Simulation summary

r2SCAN predicts that the (11-20) surface of MgZnO2 (space group P3m1) (6.5 Å film) has an average nearest-neighbor distance ⟨d_NN⟩ of 1.908 angstrom, an extent of the slab's atomic coordinates along the surface normal of 4.969 angstrom and a minimum atomic pair distance r_min of 1.872 angstrom.
PBE gives the (100) face of Co2Fe3Ti (space group Cmmm) (8.0 Å thin film) (remark: doubtful) an average nearest-neighbor distance ⟨d_NN⟩ of 2.456 angstrom, an extent of the slab's atomic coordinates along the surface normal of 6.338 angstrom and a minimum atomic pair distance r_min of 2.417 angstrom.
PBE predicts that the (100) surface of InBi (space group P4/nmm) (12.4 Å film) has an average nearest-neighbor distance ⟨d_NN⟩ of 3.217 angstrom, an extent of the slab's atomic coordinates along the surface normal of 9.937 angstrom and a minimum atomic pair distance r_min of 3.165 angstrom.
r2SCAN gives the (010) surface of Cu2SnS3 (space group Cc) (5.8 Å film) an average nearest-neighbor distance ⟨d_NN⟩ of 2.283 angstrom, an extent of the slab's atomic coordinates along the surface normal of 4.185 angstrom and a minimum atomic pair distance r_min of 2.239 angstrom.
PBEsol predicts that the (11-20) face of CdCaF4 (space group R-3m) (3.8 Å thin film) has an average nearest-neighbor distance ⟨d_NN⟩ of 2.217 angstrom, an extent of the slab's atomic coordinates along the surface normal of 2.187 angstrom and a minimum atomic pair distance r_min of 2.200 angstrom.
PBEsol gives the (11-20) face of PtSTe (space group P3m1) (3.8 Å thin film) an average nearest-neighbor distance ⟨d_NN⟩ of 2.294 angstrom, an extent of the slab's atomic coordinates along the surface normal of 2.959 angstrom and a minimum atomic pair distance r_min of 2.220 angstrom.
PBEsol predicts that the (001) face of Al2PtCo (space group P2_1) (9.4 Å thin film) has an average nearest-neighbor distance ⟨d_NN⟩ of 2.417 angstrom, an extent of the slab's atomic coordinates along the surface normal of 8.338 angstrom and a minimum atomic pair distance r_min of 2.387 angstrom.
PBEsol gives the (11-20) face of ferroelectric lithium tantalate (5.1 Å thin film) an average nearest-neighbor distance ⟨d_NN⟩ of 1.856 angstrom and an extent of the slab's atomic coordinates along the surface normal of 4.761 angstrom.
PBEsol predicts that the (010) surface of Mg4ZnO5 (space group Immm) (8.4 Å film) has an average nearest-neighbor distance ⟨d_NN⟩ of 2.097 angstrom, an extent of the slab's atomic coordinates along the surface normal of 6.454 angstrom and a minimum atomic pair distance r_min of 2.075 angstrom.
PBE gives a (001)-cut slab of zirconium carbide (approximately 12 Å thick, with Ti on the outermost Zr sites) an average nearest-neighbor distance ⟨d_NN⟩ of 2.204 angstrom, a thickness excluding van der Waals radii of 9.204 angstrom and a shortest interatomic distance between a substituted site and the remainder of the film of 2.074 angstrom.
LDA predicts that the (11-20) surface of Be2Cd2HgTe5 (space group R3m) (8.6 Å film) has an average nearest-neighbor distance ⟨d_NN⟩ of 2.556 angstrom, an extent of the slab's atomic coordinates along the surface normal of 7.548 angstrom and a minimum atomic pair distance r_min of 2.348 angstrom.
PBEsol predicts that the (010) face of GaIn2As3 (space group Cc) (6.3 Å thin film) has an average nearest-neighbor distance ⟨d_NN⟩ of 2.504 angstrom, an extent of the slab's atomic coordinates along the surface normal of 4.781 angstrom and a minimum atomic pair distance r_min of 2.433 angstrom.
PBEsol gives the (110) face of HgBa (space group Pm-3m) (8.7 Å thin film) an average nearest-neighbor distance ⟨d_NN⟩ of 3.459 angstrom, an extent of the slab's atomic coordinates along the surface normal of 5.844 angstrom and a minimum atomic pair distance r_min of 3.375 angstrom.
r2SCAN gives the (100) face of BaTeS2 (space group P-42_1m) (7.2 Å thin film) an average nearest-neighbor distance ⟨d_NN⟩ of 2.612 angstrom, an extent of the slab's atomic coordinates along the surface normal of 6.272 angstrom and a minimum atomic pair distance r_min of 2.386 angstrom.
PBE gives the (10-10) face of indium monotelluride (space group P6_3/mmc) (15.0 Å thin film) an average nearest-neighbor distance ⟨d_NN⟩ of 3.093 angstrom, an extent of the slab's atomic coordinates along the surface normal of 13.63 angstrom and a minimum atomic pair distance r_min of 3.047 angstrom.
PBE predicts that the (010) face of ZnHgCdTe3 (space group Cm) (6.9 Å thin film) has an average nearest-neighbor distance ⟨d_NN⟩ of 2.712 angstrom, an extent of the slab's atomic coordinates along the surface normal of 5.070 angstrom and a minimum atomic pair distance r_min of 2.614 angstrom.
rev-vdW-DF2 gives an isolated sheet of Ag2ReCl6 (space group R-3) (layer count 2) an average nearest-neighbor distance ⟨d_NN⟩ of 2.414 angstrom, a thickness excluding van der Waals radii of 8.363 angstrom and an average interlayer spacing of 5.471 angstrom.
PBEsol gives the (010) face of orthorhombic cesium lead bromide (9.1 Å thin film) an average nearest-neighbor distance ⟨d_NN⟩ of 2.962 angstrom, an extent of the slab's atomic coordinates along the surface normal of 7.091 angstrom and a minimum atomic pair distance r_min of 2.767 angstrom.
PBEsol predicts that the (11-20) surface of MgHgZnS3 (space group P3m1) (6.0 Å film) has an average nearest-neighbor distance ⟨d_NN⟩ of 2.354 angstrom, an extent of the slab's atomic coordinates along the surface normal of 4.577 angstrom and a minimum atomic pair distance r_min of 2.243 angstrom.
r2SCAN gives the (010) face of Nb2As3P (space group Cm) (6.7 Å thin film) an average nearest-neighbor distance ⟨d_NN⟩ of 2.514 angstrom, an extent of the slab's atomic coordinates along the surface normal of 5.257 angstrom and a minimum atomic pair distance r_min of 2.445 angstrom.
PBEsol predicts that the (11-20) face of wurtzite magnesium selenide (8.4 Å thin film) has an average nearest-neighbor distance ⟨d_NN⟩ of 2.516 angstrom, an extent of the slab's atomic coordinates along the surface normal of 6.670 angstrom and a minimum atomic pair distance r_min of 2.493 angstrom.
PBEsol predicts that the (001) surface of theta-CuGa2 (space group P4/mmm) (11.5 Å film) has an average nearest-neighbor distance ⟨d_NN⟩ of 2.588 angstrom, an extent of the slab's atomic coordinates along the surface normal of 9.365 angstrom and a minimum atomic pair distance r_min of 2.531 angstrom.
PBEsol predicts that the (100) face of Ga2InP3 (space group I-4m2) (3.9 Å thin film) has an average nearest-neighbor distance ⟨d_NN⟩ of 2.322 angstrom, an extent of the slab's atomic coordinates along the surface normal of 4.365 angstrom and a minimum atomic pair distance r_min of 2.272 angstrom.
PBEsol predicts that the (001) face of δ′-dititanium nitride (6.6 Å thin film) has an average nearest-neighbor distance ⟨d_NN⟩ of 2.034 angstrom, an extent of the slab's atomic coordinates along the surface normal of 4.631 angstrom and a minimum atomic pair distance r_min of 1.978 angstrom.